Compound; Space group; System; Functional; Workfunction [eV]
Pt2Nb(100) surface; Immm; 7.0 Å film; r²SCAN; 4.58
Hf2S(11-20) surface; P-3m1; 10.3 Å film; r²SCAN; 3.32